DFT results

[HSE06] cubic Y2O3 (Ia-3), Ca on Y's site next to Ca on Y's site, charge -1, spin 1/2, on the Y site with 6 O at a mean 2.28 Å and the Y site with 6 O at a mean 2.28 Å, about C1 symmetry, nucleus: Y with 6 O at 2.23 to 2.32 Å, 2.32 Å from the atom with the most spin (remark: this charge is never the stable one; the isotropic part lacks core polarization): principal ⁸⁹Y hyperfine value (smallest in size) = 6.95 MHz, principal ⁸⁹Y hyperfine value (middle in size) = 7.33 MHz, principal ⁸⁹Y hyperfine value (largest in size) = 7.46 MHz